Calculated properties

At the PBEsol ΔSCF on r²SCAN+rVV10 geometries level, a surface Cu atom (bonded to 2 H and 8 Cu; 0.1 Å above the adsorbate-free surface's top heavy atom) beside the adsorbed product of the step H2 → H* + H* (H2 dissociates at a bond to H) on clean Cu(100) (coverage 0.99 per nm²) (remark: the product may have lower forms) shows a binding energy of the Cu 2p3/2 photoemission line (zero at the Fermi level, calibrated using one measured line) of 932.81 eV and a XPS chemical shift of Cu 2p3/2 from the substrate component of 0.00 eV.